Calculated properties

ordered Cd₀.₇₅Zn₀.₂₅S₀.₇₅Se₀.₂₅ in Amm2 was studied in DFT-HSE06 (remark: doubtful: it includes the strain energy of another functional's geometry), where its heat of formation equals -0.75 eV per atom. Within DFT-HSE06, Cd2Hg3S3Se2 in R-3m (remark: doubtful: it includes the strain energy of another functional's geometry) is found to have a heat of formation of -0.23 eV per atom. Within vdW-DF-C09, SrCuGa in P6₃/mmc is found to have a heat of formation of -0.29 eV per atom. Within PET-OMat-S (machine-learned potential), RhCu₅ in Cmmm is found to have a heat of formation of 0.02 eV per atom. Within DFT (LDA), Pb₃Te₄ in R-3m (remark: doubtful: it includes the strain energy of another functional's geometry) is found to have a heat of formation of -0.20 eV per atom. Within PET-OMat-S (machine-learned potential), MgMnGe in P4/nmm is found to have a heat of formation of -0.22 eV per atom. SrClI in C2/m was studied in r2SCAN+D3(BJ), where its heat of formation equals -2.54 eV per atom. Within DFT-PBEsol, InGa₂ in I4/mmm is found to have a heat of formation of 0.04 eV per atom.